| Compound | Space group | System | Theory | Remark | ω_max(Γ) [1/cm] |
|---|---|---|---|---|---|
| orthorhombic Sc2S2Te | #71 | - | DFT-PBEsol | without LO-TO splitting | 331 |
| trigonal CdYCsCl6 | #149 | - | vdW-DF3-opt2 | without LO-TO splitting | 259 |
| InAl3PAs3 | Pmm2 | at 8 GPa | DFT-PBEsol | without LO-TO splitting | 454 |
| LiCd2InS4 | I-42m | - | HISS | without LO-TO splitting | 350 |
| tetragonal Ni2TaSi2 | #139 | in the unit cell of HfNi2Si2 | DFT (r2SCAN) | without LO-TO splitting | 531 |
| cubic MgO2 | - | ε_biax = -1.5% in the (001) plane | DFT-PBEsol | without LO-TO splitting | 915 |
| monoclinic AlIn2ScN4 | #10 | - | DFT-PBEsol | without LO-TO splitting | 635 |
| triclinic Sn3Zn4GeN8 | #1 | under 15 GPa | DFT (r2SCAN) | without LO-TO splitting | 778 |